DFT results

formula & space group & system & functional & remark & γ$_{surf}$ [J/m²] \\
\hline
HfLi$_2$S$_3$ (131) & C2/m & - & r2SCAN & - & 0.51 \\
Be2GeSiP4 & I-4 & (110) surface & r2SCAN+rVV10 & - & 1.32 \\
Ir2InB2 & Cmmm & (130) surface & r2SCAN & perhaps lowered by a distortion & 0.04 \\
Fe14CoSi & Cmmm & (001) surface & r2SCAN & - & 2.38 \\
In$_5$Pd$_2$Sc$_4$ (10$\bar{2}$) & P2/m & - & r2SCAN & - & 1.14 \\
SrLuCuSe3 & Cmcm & (011) surface & r2SCAN & - & 0.50 \\
Zn2PN3 & Cmc21 & (010) surface & r2SCAN+rVV10 & - & 1.83 \\
AlHg$_2$AgTe$_4$ (105) & I$\bar{4}$ & - & r2SCAN+rVV10 & perhaps lowered by a distortion & 0.38 \\
AgCuIn$_{2}$Te$_{2}$Se$_{2}$ (110) & C2 & - & r2SCAN+rVV10 & - & 0.47 \\
SnZr$_3$O$_8$ (010) & P2 & - & PBEsol & - & 1.28 \\
Rh$_2$SrB$_2$ (111) & Fddd & - & r2SCAN & - & 1.22 \\
CaGeSe$_2$ (111) & Pm & - & r2SCAN & - & 0.40 \\
MnCo3Ga4 & P4/mmm & (103) surface & r2SCAN & - & 1.58 \\
V$_2$MnAg$_2$BaO$_8$ (11$\bar{2}$4) & P$\bar{3}$ & - & r2SCAN+U & - & 0.66 \\
Nb$_2$Tl$_5$S$_4$Br$_9$ (110) & Immm & - & r2SCAN+rVV10 & - & 0.19 \\
ZrHf$_2$Ge$_2$ (211) & P4/mbm & - & r2SCAN & - & 1.82 \\